First-principles data

DFT-r2SCAN gives tetragonal Zr<sub>2</sub>CrNiIr<sub>2</sub>Al<sub>2</sub> [#115] a formation enthalpy of -0.74 eV per atom.
r²SCAN+rVV10 gives monoclinic Cs<sub>2</sub>Ce<sub>2</sub>SnSe<sub>6</sub> [#12] a formation enthalpy of -1.54 eV per atom.
r²SCAN+rVV10 predicts that monoclinic C<sub>8</sub>H<sub>9</sub>BrN<sub>2</sub>O [#4] has a formation enthalpy of -0.13 eV per atom.
DFT-r2SCAN gives tetragonal Sc<sub>4</sub>TiIn<sub>5</sub> [#123] a formation enthalpy of -0.49 eV per atom.
r²SCAN+rVV10 gives orthorhombic Ba<sub>2</sub>InTiTe<sub>5</sub> [#36] a formation enthalpy of -1.28 eV per atom.
DFT-r2SCAN gives orthorhombic Sc<sub>3</sub>Ni<sub>4</sub>Ge<sub>4</sub> [#71] a formation enthalpy of -0.76 eV per atom.
r²SCAN+rVV10 gives monoclinic LaAuOSe [#4] a formation enthalpy of -2.09 eV per atom.
r²SCAN+rVV10 gives orthorhombic CsRb<sub>2</sub>CaCl<sub>5</sub> [#71] a formation enthalpy of -2.48 eV per atom.
DFT-r2SCAN predicts that rhombohedral Sc<sub>4</sub>MgCu<sub>2</sub>Au [#166] has a formation enthalpy of -0.33 eV per atom.
DFT-r2SCAN predicts that tetragonal Ca<sub>2</sub>ZrPt<sub>7</sub>P<sub>3</sub> [#119] has a formation enthalpy of -1.12 eV per atom.
r²SCAN+rVV10 gives orthorhombic Rb<sub>2</sub>HgBrCl<sub>3</sub> [#71] a formation enthalpy of -1.58 eV per atom.
DFT-r2SCAN predicts that Nb3Ir4Ga [P4/mmm] has a formation enthalpy of -0.60 eV per atom.
DFT-r2SCAN gives rhombohedral BaZr(BO<sub>3</sub>)<sub>2</sub> [#148] a formation enthalpy of -3.18 eV per atom.
r²SCAN+U gives cubic Mn<sub>3</sub>Cr<sub>4</sub>CmO<sub>12</sub> [#204] a formation enthalpy of -2.44 eV per atom.
r²SCAN+rVV10 gives monoclinic Li<sub>2</sub>PuSn<sub>3</sub>Se<sub>6</sub> [#12] a formation enthalpy of -0.96 eV per atom.
r²SCAN+U gives trigonal Ba<sub>3</sub>UHf<sub>2</sub>O<sub>9</sub> [#164] a formation enthalpy of -3.62 eV per atom.
DFT-r2SCAN gives tetragonal La<sub>2</sub>ScAg<sub>3</sub>Sn<sub>4</sub> [#115] a formation enthalpy of -0.54 eV per atom.
DFT-r2SCAN predicts that ScAg2Bi [P4/mmm] has a formation enthalpy of -0.27 eV per atom.
r²SCAN+U predicts that Ce4CBr4Cl [C2/m] has a formation enthalpy of -1.77 eV per atom.
r²SCAN+rVV10 predicts that monoclinic C<sub>13</sub>H<sub>12</sub>Cl<sub>2</sub>O<sub>5</sub> [#4] has a formation enthalpy of -0.36 eV per atom.
DFT-r2SCAN gives La2Pd6As3 [P-62m] a formation enthalpy of -0.91 eV per atom.
DFT-r2SCAN gives monoclinic La<sub>6</sub>YIn<sub>2</sub> [#12] a formation enthalpy of -0.28 eV per atom.
DFT-r2SCAN gives tetragonal ordered Ba<sub>0.5</sub>Sr<sub>2.5</sub>Mg<sub>2</sub> [#123] a formation enthalpy of -0.03 eV per atom.
r²SCAN+U+rVV10 predicts that KV2Br8 [C2/m] has a formation enthalpy of -1.02 eV per atom.
r²SCAN+rVV10 predicts that monoclinic LiTlBiCl<sub>5</sub> [#15] has a formation enthalpy of -1.43 eV per atom.
r²SCAN+U predicts that tetragonal Ba<sub>2</sub>BiCu<sub>3</sub>O<sub>6</sub> [#123] has a formation enthalpy of -1.63 eV per atom.
DFT-r2SCAN gives orthorhombic LaNiIn [#62] a formation enthalpy of -0.50 eV per atom.
DFT-r2SCAN gives orthorhombic Rh<sub>6</sub>Zn<sub>5</sub>Sn [#65] a formation enthalpy of -0.50 eV per atom.
r²SCAN+rVV10 gives monoclinic K<sub>3</sub>FeSe<sub>3</sub> [#14] a formation enthalpy of -1.13 eV per atom.
DFT-r2SCAN predicts that trigonal Ca<sub>3</sub>Ni<sub>2</sub>Cu<sub>2</sub>As<sub>4</sub> [#164] has a formation enthalpy of -0.81 eV per atom.
r²SCAN+rVV10 gives orthorhombic CsH<sub>2</sub>Te [#63] a formation enthalpy of -0.50 eV per atom.
DFT-r2SCAN predicts that Ni5PdB2 [Immm] has a formation enthalpy of -0.15 eV per atom.